We ran r2SCAN on hexagonal ReB₂ (elements: metals) and found that its energy of the cheapest swap of two unlike atoms is 6.22 eV.